{"compound": "MoSi₂", "space_group": "I4/mmm, No. 139", "system": "unsupported 0.78-nm-thick nanosheet with (001) faces, made, 6-atomic-layer slab, both surfaces Si-terminated, unrelaxed spacing of 1.29 Å to the subsurface Mo layer, ordered O adlayer (9.7 atoms/nm²) on the top surface, T = 300 K, transport along [110]", "method": "RPBE on rescaled r2SCAN geometries", "remark": "not checked against measurements; partly reconstructed from the ideal cut; for the clean film: very sensitive to the Fermi level", "ballistic conductance ratio G/G_clean (same crystallographic direction)": 0.776}